Computed values

r²SCAN run on trivalent carbon defect bonded to three silicon atoms near the interface of SiO₂ on the polar faces of 4H-SiC, 0.8 Å into the 4H-SiC from interface 2, the C face, (000-1), of 4H-SiC against SiO2, total charge 0, reaction: C• + H2S → C-SH + H (remark: one path at one site in one model; the bonds that change differ from those named; not checked against measurements) finished: initial-state energy relative to the isolated neutral dangling bond and gas-phase H₂S = 0.28 eV, apparent reaction barrier measured from the isolated neutral dangling bond and gaseous H₂S = 2.59 eV
HISS run on a Ga dangling bond (backed by three N) near the interface of SiO2 on the polar faces of GaN, 0.7 Å into the GaN from interface 1, the Ga face, (0001), of GaN against SiO2, total charge 0, reaction: among the atoms of Ga• + H2S, a step that breaks Ga-O, Ga-O and S-H and forms Ga-H and Ga-S (remark: one path at one site in one model; not checked against measurements) finished: initial-state energy relative to the isolated neutral dangling bond and gas-phase H₂S = 0.86 eV, final-state energy relative to the isolated neutral dangling bond and gas-phase H₂S = -0.45 eV